First-principles data

Compound  Space group  Method  net magnetization [μ_B/atom]
IrNi4Nb  F-43m  r²SCAN  0.29
SnMnK2F6  R-3  r²SCAN+U  0.00